First-principles data

TaNbVRu [P4mm] was studied in r²SCAN, where its average Bader volume of Ta equals 16.1 Å3, its average Bader volume of Nb equals 15.4 Å3, its average Bader volume of V equals 12.2 Å3 and its average Bader volume of Ru equals 18.8 Å3. Within r²SCAN, Y2Ir2In3 [C2/m] is found to have an elastic shear modulus of 42.6 GPa, a Young's modulus of elasticity of 113 GPa, a Poisson ratio of 0.32, a calculated density of 9.91 g cm⁻³, a bulk modulus of 105 GPa and an elastic anisotropy index Aᵁ of 0.50. Within r2SCAN+rVV10 shifted to the HSE06 gap, C24H14O4 [P-1] is found to have a refractive index at 589 nm for light polarized almost perpendicular to the bc plane of 1.64, a refractive index n for 589 nm light polarised at 46° to the c axis of 1.98 and a refractive index n at 39° from [010] (λ = 589 nm) of 2.08. Within r²SCAN, Ca2Au2Al6Si3 [I4mm] is found to have a volume per atom of 18.9 A^3/atom. Within r²SCAN, SrCu2BS4 [I-42m] is found to have a bulk modulus B_0 of 78 GPa. Within HSE06, Cs3V2Cl9 [P63/mmc] is found to have a theoretical E_g of 2.77 eV. Within r2SCAN+rVV10, La2Ni2I [P-6m2] is found to have a per-atom electron population of the occupied I(5p) states of 5.2 and an occupied I 5p band center relative to the Fermi level of -4.98 eV. Within r2SCAN+rVV10, KBBr4 [Pmn21] is found to have an EFG V_zz (K) of -0.96 ×10²¹ V/m², an EFG asymmetry parameter η at the K site of 0.88, a magnitude of e²qQ/h at the K site of 1.40 MHz, a highest K NQR frequency of 0.784 MHz, an EFG V_zz (B) of 0.051 ×10²¹ V/m² and an EFG asymmetry parameter η at the B site of 0.42. Within r²SCAN, TiMnGa2 [P4/mmm] is found to have an ε″ (interband, 3 eV) of 16 and an ε″ (interband, 5 eV) of 11. BaAg3Ge [I4mm] was studied in r²SCAN, where its real part of the dielectric function at 633 nm equals -1.1 and its dielectric loss factor ε″ at 633 nm wavelength equals 21. Sr2AgF6 [Cmce] was studied in r²SCAN, where its electron density-of-states effective mass equals 24 m₀, its effective density of states for electrons at T = 300 K equals 3e+21 cm⁻³, its gap to the next-higher conduction band in the same spin channel equals 0.00 eV, its spin splitting between the conduction band edges equals 3.52 eV, its DOS effective mass m*_DOS (holes) equals 18 m₀ and its valence band effective density of states N_v at 300 K equals 2e+21 cm⁻³. Within r2SCAN+rVV10, CoTe2I [P-1] is found to have a magnitude of e²qQ/h at the I site of 713 MHz and a highest I NQR frequency of 214 MHz.